Calculated properties

When gas-phase ligand exchange between RhF6 and SiCl4 to form RhClF5 and SiCl3F is calculated with transition-state theory with Eckart tunneling on PW6B95-D3(BJ)//ωB97X-D3(BJ) (remark: not checked against measurements; in ωB97M-V at 300 °C it's limited by collisions, so only an upper bound; overstated, as the saddle lies below the reactants; a second search found a slower path, over a saddle), the log₁₀ of the rate coefficient in cm³ molecule⁻¹ s⁻¹ at 100 °C in the high-pressure limit is -9.6, the log₁₀ of the rate coefficient in cm³ molecule⁻¹ s⁻¹ at 200 °C in the high-pressure limit is -9.6, the log₁₀ of the rate coefficient in cm³ molecule⁻¹ s⁻¹ at 300 °C in the high-pressure limit is -9.7 and the log₁₀ of the rate coefficient in cm³ molecule⁻¹ s⁻¹ at 400 °C in the high-pressure limit is -10.0.

We ran transition-state theory with Eckart tunneling on PBE0-D3(BJ)//ωB97X-D3(BJ) on the silylation Ru(CH2CHCH2)2(cod) + SiH4 = Ru(CH2CHCH2)(SiH3)(cod) + CH3CHCH2, gas phase (cod: 1,5-cyclooctadiene) (remark: not checked against measurements; part of the path wasn't followed, so the barrier may be higher) and found that its log₁₀ of the rate coefficient in cm³ molecule⁻¹ s⁻¹ at 100 °C in the high-pressure limit is -21.9, its log₁₀ of the rate coefficient in cm³ molecule⁻¹ s⁻¹ at 200 °C in the high-pressure limit is -20.0, its log₁₀ of the rate coefficient in cm³ molecule⁻¹ s⁻¹ at 300 °C in the high-pressure limit is -18.7 and its log₁₀ of the rate coefficient in cm³ molecule⁻¹ s⁻¹ at 400 °C in the high-pressure limit is -17.8.

When the gas-phase ligand exchange WHF5 + AlH3 → WH2F4 + AlH2F is calculated with transition-state theory with Eckart tunneling on CCSD(T)//ωB97X-D3(BJ) (remark: not checked against measurements; in ωB97M-V at 300 °C it's limited by collisions, so only an upper bound; one step's saddle wasn't found in DFT; overstated, as the saddle lies below the reactants; the pair may be trapped as a complex; its basis overbinds saddles with such heavy atoms, so the barrier is probably too low), the log₁₀ of the rate coefficient in cm³ molecule⁻¹ s⁻¹ at 100 °C in the high-pressure limit is -9.4, the log₁₀ of the rate coefficient in cm³ molecule⁻¹ s⁻¹ at 200 °C in the high-pressure limit is -9.3, the log₁₀ of the rate coefficient in cm³ molecule⁻¹ s⁻¹ at 300 °C in the high-pressure limit is -9.3 and the log₁₀ of the rate coefficient in cm³ molecule⁻¹ s⁻¹ at 400 °C in the high-pressure limit is -9.2.

We ran transition-state theory with Eckart tunneling on PW6B95-D3(BJ)//ωB97X-D3(BJ) on gas-phase ligand exchange between TaH3Br2 and SiH4 to form TaH4Br and SiH3Br (remark: not checked against measurements) and found that its log₁₀ of the rate coefficient in cm³ molecule⁻¹ s⁻¹ at 100 °C in the high-pressure limit is -26.0, its log₁₀ of the rate coefficient in cm³ molecule⁻¹ s⁻¹ at 200 °C in the high-pressure limit is -22.2, its log₁₀ of the rate coefficient in cm³ molecule⁻¹ s⁻¹ at 300 °C in the high-pressure limit is -20.0 and its log₁₀ of the rate coefficient in cm³ molecule⁻¹ s⁻¹ at 400 °C in the high-pressure limit is -19.0.

We ran transition-state theory with Eckart tunneling on ωB97M-V//ωB97X-D3(BJ) on the reaction ZrCl4(g) + Si2Cl6(g) → Zr(SiCl3)Cl3(g) + SiCl4(g) (remark: not checked against measurements) and found that its log₁₀ of the rate coefficient in cm³ molecule⁻¹ s⁻¹ at 100 °C in the high-pressure limit is -40.3, its log₁₀ of the rate coefficient in cm³ molecule⁻¹ s⁻¹ at 200 °C in the high-pressure limit is -35.0, its log₁₀ of the rate coefficient in cm³ molecule⁻¹ s⁻¹ at 300 °C in the high-pressure limit is -31.5 and its log₁₀ of the rate coefficient in cm³ molecule⁻¹ s⁻¹ at 400 °C in the high-pressure limit is -29.0.

When the gas-phase abstraction Ru(Me-amd)2(CO)2 + CH3 → Ru(CH3NC(CH2)NCH3)(Me-amd)(CO)2 + CH4 (Me-amd: N,N'-dimethylacetamidinate) is calculated with transition-state theory with Eckart tunneling on r²SCAN-D4//ωB97X-D3(BJ) (remark: not checked against measurements), the log₁₀ of the rate coefficient in cm³ molecule⁻¹ s⁻¹ at 100 °C in the high-pressure limit is -15.9, the log₁₀ of the rate coefficient in cm³ molecule⁻¹ s⁻¹ at 200 °C in the high-pressure limit is -15.4, the log₁₀ of the rate coefficient in cm³ molecule⁻¹ s⁻¹ at 300 °C in the high-pressure limit is -15.1 and the log₁₀ of the rate coefficient in cm³ molecule⁻¹ s⁻¹ at 400 °C in the high-pressure limit is -14.7.

When the vapor-phase conversion of CuI into CuH(CH3)I via CH4 oxidative addition is calculated with transition-state theory with Eckart tunneling on PBE0-D3(BJ)//ωB97X-D3(BJ) (remark: the same calculation in ωB97M-V missed its lab check on rates; needs a change of spin, so may be far slower; may be far slower at low pressure; a path in another spin may be far faster), the log10 k_HPL (triplet pathway, T = 100 °C, k in cm³/molecule/s) is -56.1, the log10 k_HPL (triplet pathway, T = 200 °C, k in cm³/molecule/s) is -46.5, the log10 k_HPL (triplet pathway, T = 300 °C, k in cm³/molecule/s) is -40.1 and the log10 k_HPL (triplet pathway, T = 400 °C, k in cm³/molecule/s) is -35.6.

When the gas-phase oxidative addition Rh(EtCp)(CO) + HF → RhH(EtCp)F(CO) is calculated with transition-state theory with Eckart tunneling on r²SCAN-D4//ωB97X-D3(BJ) (remark: the same calculation in ωB97M-V missed its lab check on rates; may be far slower at low pressure), the log₁₀ of the rate coefficient in cm³ molecule⁻¹ s⁻¹ at 100 °C in the high-pressure limit is -11.1, the log₁₀ of the rate coefficient in cm³ molecule⁻¹ s⁻¹ at 200 °C in the high-pressure limit is -11.6, the log₁₀ of the rate coefficient in cm³ molecule⁻¹ s⁻¹ at 300 °C in the high-pressure limit is -11.9 and the log₁₀ of the rate coefficient in cm³ molecule⁻¹ s⁻¹ at 400 °C in the high-pressure limit is -12.1.

When the protonolysis reaction ZrCl3F(g) + HF(g) → ZrCl2F2(g) + HCl(g) is calculated with transition-state theory with Eckart tunneling on PW6B95-D3(BJ)//ωB97X-D3(BJ) (remark: the same calculation in ωB97M-V missed its lab check on rates), the log₁₀ of the rate coefficient in cm³ molecule⁻¹ s⁻¹ at 100 °C in the high-pressure limit is -13.5, the log₁₀ of the rate coefficient in cm³ molecule⁻¹ s⁻¹ at 200 °C in the high-pressure limit is -13.4, the log₁₀ of the rate coefficient in cm³ molecule⁻¹ s⁻¹ at 300 °C in the high-pressure limit is -13.3 and the log₁₀ of the rate coefficient in cm³ molecule⁻¹ s⁻¹ at 400 °C in the high-pressure limit is -13.2.

We ran transition-state theory with Eckart tunneling on PBE0-D3(BJ)//ωB97X-D3(BJ) on the protonolysis reaction GaH2F(g) + H2(g) → GaH3(g) + HF(g) (remark: the same calculation in ωB97M-V missed its lab check on rates) and found that its log₁₀ of the rate coefficient in cm³ molecule⁻¹ s⁻¹ at 100 °C in the high-pressure limit is -24.5, its log₁₀ of the rate coefficient in cm³ molecule⁻¹ s⁻¹ at 200 °C in the high-pressure limit is -21.9, its log₁₀ of the rate coefficient in cm³ molecule⁻¹ s⁻¹ at 300 °C in the high-pressure limit is -20.1 and its log₁₀ of the rate coefficient in cm³ molecule⁻¹ s⁻¹ at 400 °C in the high-pressure limit is -18.9.

We ran transition-state theory with Eckart tunneling on PBE0-D3(BJ)//ωB97X-D3(BJ) on gas-phase ligand exchange between VOCl3 and SiH2I2 to form VOCl2I and SiH2ClI (remark: not checked against measurements) and found that its log₁₀ of the rate coefficient in cm³ molecule⁻¹ s⁻¹ at 100 °C in the high-pressure limit is -27.7, its log₁₀ of the rate coefficient in cm³ molecule⁻¹ s⁻¹ at 200 °C in the high-pressure limit is -25.1, its log₁₀ of the rate coefficient in cm³ molecule⁻¹ s⁻¹ at 300 °C in the high-pressure limit is -23.4 and its log₁₀ of the rate coefficient in cm³ molecule⁻¹ s⁻¹ at 400 °C in the high-pressure limit is -22.2.

When gas-phase ligand exchange between WH2F4 and SiH4 to form WH3F3 and SiH3F is calculated with transition-state theory with Eckart tunneling on PW6B95-D3(BJ)//ωB97X-D3(BJ) (remark: not checked against measurements; a structure keeps a stray imaginary mode), the log₁₀ of the rate coefficient in cm³ molecule⁻¹ s⁻¹ at 100 °C in the high-pressure limit is -16.1, the log₁₀ of the rate coefficient in cm³ molecule⁻¹ s⁻¹ at 200 °C in the high-pressure limit is -15.5, the log₁₀ of the rate coefficient in cm³ molecule⁻¹ s⁻¹ at 300 °C in the high-pressure limit is -15.1 and the log₁₀ of the rate coefficient in cm³ molecule⁻¹ s⁻¹ at 400 °C in the high-pressure limit is -14.7.